First-principles data

## hexagonal Nb$_{4}$B$_{2}$SnTe in P$\bar{6}$m2
r2SCAN meta-GGA results
density: 7.965 g/cc
average nearest-neighbor distance ⟨d$_{NN}$⟩: 2.441 Å
unit-cell parameter a: 3.419 Å
c lattice constant: 13.17 Å
mean Te-site bond distance (CN = 6): 2.856 Å

## cubic IrAuIn$_{2}$ in Fm$\bar{3}$m
DFT (PBEsol) results
softest optical mode frequency at q = 0 (negative if unstable): 62.87 cm⁻¹